Al in #225, cleavage along a (111) plane doped with Se at Al sites, Se areal density 3.63 nm⁻², i.e. 1 per 4 in-plane primitive cells, uncharged cell, interlayer spacing 2.30 Å at the cut; RPBE on rescaled r²SCAN geometries (remark: the same calculation in r2SCAN missed its lab check); change in the relaxed work of separation per Se atom (its segregation energy from the crystal to the new surface, negative if it embrittles): -1.70 eV; relative change in the relaxed work of separation (from the pure crystal's): -62.8 %
gas-phase reaction MgCp2(NHMe2) → MgCp2 + HNMe2; a collision-limit estimate on CCSD(T)//PBE0-D3(BJ) (remark: not checked against measurements; at the collision or kT/h limit); log10 of an upper bound on the high-pressure rate constant in s⁻¹ (300 °C): 13.1